Calculated properties

With HSE06, we obtain for a pair made of a Be-on-Si substitution and a Be-on-Si substitution in 4H-SiC (P6₃mc, No. 186) (4H host, -1 charge state, spin-1/2 center on two hexagonal Si sites, symmetry close to C1) a net spin on all the Be atoms of 0.07 electrons, a net spin on all the C atoms of 0.89 electrons and a net spin on all the Si atoms of 0.04 electrons.